First-principles data

MACE-MPA-0 (machine-learned potential) gives the NiCuTe(110) surface (F-43m, #216) (6.1 Å slab) a surface energy of 0.60 J/m^2.
PBEsol gives neutral Al on the Ge site (AlGe) in CaAl3Ge (P1, #1) (25-atom supercell, elemental reference states) a formation energy of 0.37 eV.
PBEsol predicts that neutral Mn on the Ni site (MnNi) in Heusler MnNi2Sb (calculated in a cell of 32 atoms) has a density of states N(E) averaged over approximately EF ± 0.4 eV of 0.606 states/eV per atom, a spin polarisation near the Fermi level of -9.06 %, a total spin magnetic moment of the cell of 31.94 Bohr magnetons and a largest atomic spin magnetic moment of 3.485 Bohr magnetons.
PBEsol gives ZrAg2Si2 (Fmmm, #69) (remark: doubtful: it relaxed to a cell whose proportions differ from the given one's by over 8%) a density of states N(E) averaged over approximately EF ± 0.4 eV of 0.312 states/eV per atom.
LDA predicts that a two-dimensional (2D) nanosheet of InSbTe3 (Pnma, #62) (4 ML) has an electron affinity (EA) of 4.70 eV.
r²SCAN+D3(BJ)-ATM predicts that an O substitutional on F (OF) (site 4 of 6) in MgBi2F12 (P-1, #2) (1 in every 24 substituted) has a substitutional energy of 3.51 eV.
r²SCAN+D3(BJ)-ATM predicts that SrBiO3 (R-3, #148) has an E_f of -2.02 eV atom⁻¹.
HISS gives Ti2B (C2/m, #12) a calculated VBM–CBM gap of 0.00 eV.